{"formula": "substitutional Ru on Ti sites at the (011) twin boundary of C54-TiSi2", "case": "1 solute atom per 1.13 nm², axes chosen with a < b < c", "xc": "RPBE", "remark": "not checked against measurements", "impurity segregation energy at the most favourable site with respect to a substitutional lattice site in bulk TiSi2 (negative = exothermic) [eV]": 0.09}